Simulation summary

MgPt4Zn3 intermetallic (I4/mmm), Sn-on-Zn substitution (SnZn) (next to 4 Mg and 8 Pt), 1 in 15
functional: MACE-MPA-0 (machine-learned potential)
energy of substitution: 0.37 eV

Ca4Zn2Al (R-3m), Ge substituting for Al, 1 in 4
functional: r2SCAN
energy of substitution: -0.88 eV

YB6 (Pm-3m), Pt substituting for Y, 1 in 4
functional: PBEsol
energy of substitution: 4.68 eV

SrPd2GaSi (strontium palladium gallium silicide) (P4/nmm), In-on-Si substitution (InSi), 1 in 8
functional: rev-vdW-DF2
remark: doubtful: it includes the strain energy of another functional's geometry
energy of substitution: 0.24 eV

Al3InP3Sb (R3m), Mg-on-Al substitution (MgAl) (next to 4 P), 1 in 12
functional: LDA
remark: doubtful: it includes the strain energy of another functional's geometry
energy of substitution: 0.43 eV

MgSiO3 post-perovskite (Cmcm), Hf substituting for Mg, 1 in 12
functional: AM05
remark: doubtful: it includes the strain energy of another functional's geometry
energy of substitution: 3.60 eV

Al2Ga2NP3 (Pm), O-on-N substitution (ON) (next to 2 Al and 2 Ga), 1 in 4
functional: MACE-MPA-0+D3(BJ) (machine-learned potential)
energy of substitution: -2.10 eV

Ag5ZnIn intermetallic (P4/mmm), Sn-on-In substitution (SnIn), 1 in 4
functional: WC
remark: doubtful: it includes the strain energy of another functional's geometry
energy of substitution: 0.12 eV

Nb2Ge (niobium germanide) (I4/mcm), Ti-on-Nb substitution (TiNb), 1 in 16
functional: r2SCAN
energy of substitution: -0.40 eV

TiPdGe (P31m), Ru substituting for Ti, 1 in 9
functional: r2SCAN+rVV10
energy of substitution: 1.94 eV

Ga3Bi intermetallic (P63/mmc), Sb-on-Bi substitution (SbBi), 1 in 6
functional: PET-OMat-S (machine-learned potential)
energy of substitution: -0.15 eV

BaSr2RhO5 (barium strontium rhodium oxide) (Immm), Bi-on-Rh substitution (BiRh), 1 in 4
functional: HSE06
remark: doubtful: it includes the strain energy of another functional's geometry
energy of substitution: 0.05 eV

Sb2SnTe4 (R-3m), Bi-on-Sn substitution (BiSn), 1 in 4
functional: optB86b-vdW
energy of substitution: 0.64 eV

Hg6SSe2Te3 (P1), I-on-Te substitution (ITe) (site 1 of 3), 1 in 9
functional: MS-B86bl
remark: doubtful: it includes the strain energy of another functional's geometry
energy of substitution: 0.21 eV

CdCN2 (R-3m), Hf substituting for Cd, 1 in 8
functional: r2SCAN
remark: doubtful
energy of substitution: -1.03 eV

Nb2Mo3N5 (niobium molybdenum nitride) (P-6m2), C-on-N substitution (CN) (site 3 of 3), 1 in 20
functional: HSE06
energy of substitution: -0.46 eV

Fe5Al intermetallic (C2/m), Ni-on-Fe substitution (NiFe) (next to 8 Fe), 1 in 20
functional: HSE06
remark: doubtful: it includes the strain energy of another functional's geometry
energy of substitution: -0.12 eV

Ag5Cu4 intermetallic (C2/m), Pt-on-Ag substitution (PtAg) (site 2 of 3), 1 in 20
functional: BEEF-vdW
remark: doubtful: it includes the strain energy of another functional's geometry
energy of substitution: -0.35 eV

MoPd9Ag2 intermetallic (P4/mmm), Cd-on-Ag substitution (CdAg), 1 in 4
functional: PBEsol
energy of substitution: -0.98 eV

PdGeSe3 (C2/m), Cl substituting for Se (site 1 of 3), 1 in 18
functional: r2SCAN
remark: doubtful: it includes the strain energy of another functional's geometry
energy of substitution: 0.46 eV

InSb-I, Co-on-In substitution (CoIn), 1 in 16
functional: PBEsol
remark: doubtful
energy of substitution: 1.64 eV

2H-NbSe2, S-on-Se substitution (SSe), 1 in 16
functional: MACE-MPA-0 (machine-learned potential)
remark: doubtful: it includes the strain energy of another functional's geometry
energy of substitution: -0.14 eV

Zr2TiSn2Se10 (zirconium titanium tin selenide) (P3m1), Sb-on-Sn substitution (SbSn) (site 1 of 2), 1 in 6
functional: PET-OMat-S+D3(BJ) (machine-learned potential)
energy of substitution: 0.71 eV

MgBeSn2P4 (magnesium beryllium tin phosphide) (I-4), Zn-on-Mg substitution (ZnMg), 1 in 4
functional: HSE06
remark: doubtful: it includes the strain energy of another functional's geometry
energy of substitution: 0.39 eV

CaNi2Zn3 (P6/mmm), Cu substituting for Ni, 1 in 12
functional: r2SCAN
energy of substitution: 0.31 eV

Ta3V2C5 (tantalum vanadium carbide) (C2/m), P-on-C substitution (P_C) (next to 3 Ta and 3 V), 1 in 15
functional: r2SCAN
energy of substitution: 1.11 eV

Pb6SSe3Te2 (Pmm2), Ga-on-Pb substitution (GaPb) (site 1 of 6), 1 in 24
functional: r2SCAN+SOC
remark: doubtful: it includes the strain energy of another functional's geometry
energy of substitution: 0.55 eV

Ba5V5O14 (barium vanadium oxide) (P-3m1), N-on-O substitution (N_O) (2-fold site), 1 in 14
functional: PBEsol
remark: doubtful
energy of substitution: 2.81 eV

YAgZrS4 (yttrium silver zirconium sulfide) (Imma), I-on-S substitution (IS) (next to 1 Ag, 2 Y and 1 Zr), 1 in 16
functional: PBEsol
energy of substitution: 0.61 eV

HfK2O6Po (Fm-3m), Zr-on-Hf substitution (ZrHf), 1 in 4
functional: r2SCAN
remark: doubtful
energy of substitution: 0.13 eV

Zn2Sn2PAs3 (C2), S substituting for P, 1 in 4
functional: LDA
remark: doubtful
energy of substitution: -0.12 eV

Cu3Au-type Ni3Pt, Pd-on-Ni substitution (PdNi), 1 in 24
functional: GAM
remark: doubtful: it includes the strain energy of another functional's geometry
energy of substitution: 0.33 eV